DFT results

Mg4SnSi3N8 in C2, No. 5, Al_Si (site 2 of 2), site fraction 1/6
functional: PBEsol+D3(BJ)
remark: doubtful: it includes the strain energy of another functional's geometry
ΔE_sub: 2.23 eV

ZnAl6 in R-3m, No. 166, Si_Al (site 1 of 3), site fraction 1/24
functional: PET-OMat-S (machine-learned potential)
ΔE_sub: 0.48 eV

Sc3InN4 in Pmmm, No. 47, Zn_In, site fraction 1/4
functional: PBE
ΔE_sub: 0.76 eV

LiGa3 in Pm-3m, No. 221, Zr_Li, site fraction 1/8
functional: SevenNet-0 (machine-learned potential)
ΔE_sub: -1.06 eV

TlIn in R-3m, No. 166, Zn_Tl, site fraction 1/16
functional: PET-OMat-S (machine-learned potential)
ΔE_sub: 0.37 eV

MnP-type palladium monosilicide in Pnma, No. 62, Sb_Si, site fraction 1/16
functional: PET-OMAD-S (machine-learned potential)
ΔE_sub: 0.98 eV

GeSi2N4 in P21/m, Ce substituting for Si (site 1 of 2), 1 in 8
functional: PET-OMat-S (machine-learned potential)
ΔE_sub: 2.71 eV

chalcopyrite copper indium ditelluride, Zn_In, site fraction 1/8
functional: MACE-MPA-0 (machine-learned potential)
ΔE_sub: -0.06 eV

MgZrSb2 in R-3m, No. 166, Sn_Sb, site fraction 1/14
functional: PBEsol
ΔE_sub: 0.86 eV

1T-platinum(IV) selenide in P-3m1, No. 164, Cl_Se, site fraction 1/18
functional: r²SCAN+rVV10
remark: doubtful: it includes the strain energy of another functional's geometry
ΔE_sub: 0.31 eV

NbSi3C4 in P3m1, No. 156, P_C (site 2 of 4), site fraction 1/16
functional: LAK
remark: doubtful: it includes the strain energy of another functional's geometry
ΔE_sub: 0.95 eV

PbSnF4 in C2221, Al substituting for Sn, 1 in 4
functional: PBEsol
ΔE_sub: -1.84 eV

cubic scandium(III) nitride, Zr_Sc, site fraction 1/16
functional: MACE-MPA-0 (machine-learned potential)
ΔE_sub: -0.19 eV

Pt3TeSe5 in P3m1, No. 156, Ga_Pt (site 2 of 3), site fraction 1/12
functional: PET-MAD-S 1.6 (machine-learned potential)
remark: doubtful: it includes the strain energy of another functional's geometry
ΔE_sub: -0.09 eV

NaMgAs in P4/nmm, No. 129, Se_As, site fraction 1/8
functional: PET-OMAD-S (machine-learned potential)
ΔE_sub: -0.76 eV

ilmenite-type lithium metaarsenate, N_O, site fraction 1/24
functional: r2SCAN
remark: doubtful: it includes the strain energy of another functional's geometry
ΔE_sub: 4.60 eV

Ti3Zn3N in Fd-3m, No. 227, C_N, site fraction 1/4
functional: r2SCAN
remark: doubtful: it includes the strain energy of another functional's geometry
ΔE_sub: 1.98 eV

Ge3Si3N8 in C2, Al substituting for Si (site 2 of 2), 1 in 6
functional: MACE-MPA-0 (machine-learned potential)
ΔE_sub: 0.17 eV

GaAlNP in R3m, No. 160, Zn_Ga, site fraction 1/7
functional: PBE+D3(BJ)
remark: doubtful: it includes the strain energy of another functional's geometry
ΔE_sub: 0.37 eV

CdZnSSe in P3m1, No. 156, In_Cd (next to 1 S and 3 Se), site fraction 1/8
functional: MACE-MPA-0 (machine-learned potential)
ΔE_sub: 0.25 eV

zirconium sulfocarbide MAX phase, N_C, site fraction 1/8
functional: PBEsol
ΔE_sub: -1.50 eV

K4CdAs2 in R-3m, No. 166, Ba_K (10-fold site), site fraction 1/16
functional: r2SCAN
remark: doubtful
ΔE_sub: -0.45 eV

HfZr in P-6m2, Sc substituting for Zr, 1 in 18
functional: r2SCAN
remark: doubtful: it includes the strain energy of another functional's geometry
ΔE_sub: -0.12 eV

Ti4AlC2Sb in P-6m2, Ge substituting for Al, 1 in 4
functional: PET-OMat-S (machine-learned potential)
ΔE_sub: -0.51 eV